Simulation summary

compound	space group	case	functional	remark	result	measured
CdCr₂SeS₃	Imm2, #44	(013) surface plane	r2SCAN	may be polar	surface energy 0.79 J/m2	-
BaBe₂N₂	I4/mcm, #140	-	HSE06	-	calculated band gap 2.32 eV	-
SrCaAgF₅	P4/nmm, #129	-	r2SCAN	-	calculated band gap 2.25 eV	-
nevskite (BiSe)	-	-	r2SCAN+D4	-	density 7.88 g/cm³; energy above competing phases 5 meV/atom; states at Fermi level 0.06 per eV per atom	density = 8.31 g/cm³ (nevskite, from X-ray cell)
MnFe₂O₄	P3m1, #156	-	r2SCAN+U+rVV10	-	magnetic moment 0.00 μB/atom	MnFe2O4 (spinel, Fd-3m): saturation moment per atom = 0.643 μB (powder, 4.2 K, at 10 kOe, quenched from 1300 C, slight excess oxygen)
ScNiIr₅SnB	Imm2, #44	-	r2SCAN	-	density 15.60 g/cm³; cohesive energy 6.43 eV/atom; states at Fermi level 0.396 per eV per atom	-
Fe₃Pd₄Au	P4/mmm, #123	double counting: fixed, bands: r2scan, kelvin: 600	r2SCAN+DMFT at 600 K with a fixed double counting	-	magnetic ions' share of the states at the poorer edge of the gap by DMFT, taken as 0 if there is no gap or a wide band sets it 0.00 %; mean lasting moment of the Fe atoms by DMFT 2.82 μB	-
YMgIr₂CuZn	Cm, #8	-	the RPA on the bulk modulus (on r2SCAN's orbitals)	-	bulk modulus by the RPA 146 GPa	-
Li₃C₂I	R3m, #160	-	r2SCAN	-	calculated band gap 2.93 eV	-
SrAu2O4	I41/a	-	HSE06	-	calculated least direct gap 3.30 eV; calculated band gap with spin-orbit coupling 3.17 eV	-
Y₂PtSe₅	P1̄, #2	-	r2SCAN+rVV10	-	volume 23.0 Å³/atom	-
Ga₂SiTe₅	Imm2, #44	-	r2SCAN+rVV10	-	formation energy -0.24 eV/atom	-
Hf2SiO6	P312	-	r2SCAN	-	density 8.24 g/cm³; energy above competing phases 232 meV/atom; cohesive energy 7.16 eV/atom	-
BaAl₂Sb₂O₇	R32, #155	-	r2SCAN	-	shear modulus 25 GPa; Young's modulus 65 GPa	-
NdRuSi₂	P2₁/m, #11	-	r2SCAN	4f moments left out	magnetic moment 0.00 μB/atom	-
LaTi₃O₆	Cc, #9	-	r2SCAN+U	the magnetic order is undecided	largest atomic moment 0.66 μB; magnetisation 0.00 T	-
ZrMn6Ge5Sb	P-6m2	-	r2SCAN	the magnetic order is undecided	magnetic moment 0.00 μB/atom	-
Li₃CaCuS₃	R3m, #160	-	AFQMC on cohesion (with the RPA's size correction)	-	cohesive energy by AFQMC 3.90 eV per atom; share of the cohesive energy that comes from correlation 32 %	-
GdVB₄	P6/mmm, #191	-	r2SCAN	-	density 7.11 g/cm³; energy above competing phases 63 meV/atom; cohesive energy 6.24 eV/atom; states at Fermi level 0.20 per eV per atom	-
Ca₂Y₂O₅	C2/m, #12	-	r2SCAN	-	density 4.10 g/cm³; cohesive energy 6.47 eV/atom	-
Li₃PO₄	I4̄2m, #121	-	G0W0@r2SCAN	-	calculated excess of the least direct gap over the band gap by G0W0, before the exciton 0.62 eV	-
Co₅Pd₃	Pmmm, #47	-	r2SCAN	the magnetic order is undecided	magnetic moment 1.30 μB/atom	-
MgPNS₂	Pna2₁, #33	-	r2SCAN+rVV10	-	density 2.45 g/cm³; energy above competing phases 95 meV/atom; cohesive energy 4.15 eV/atom	-
BaCoN	Pnma	-	r2SCAN	-	density 5.60 g/cm³; energy above competing phases 21 meV/atom; cohesive energy 4.38 eV/atom; states at Fermi level 0.28 per eV per atom	-
Sb₄Te₂S	R3̄m, #166	-	r2SCAN+rVV10	-	density 6.04 g/cm³; energy above competing phases 15 meV/atom; cohesive energy 2.88 eV/atom; states at Fermi level 0.01 per eV per atom	-
YZn₂MoO₆	Pca2₁, #29	-	r2SCAN	the magnetic order is undecided	magnetic moment 0.10 μB/atom	-
Ni₄Al₂O₇	P3̄m1, #164	-	r2SCAN+U+rVV10	-	bulk modulus 134 GPa	-
LiCd₂GaTe₄	I4̄2m, #121	-	HSE06	-	volume 32.7 Å³/atom	-
Ti5CuSn2	I4/mcm	-	PBEsol	-	volume 17.0 Å³/atom	-
KScIn2F6	Fm-3m	-	r2SCAN	-	formation energy -2.96 eV/atom	-
Sc₅Si₂Bi₂	Cmce, #64	-	r2SCAN+rVV10	-	bulk modulus 76 GPa	-
WNiRu	Amm2, #38	-	r2SCAN	-	volume 13.2 Å³/atom	-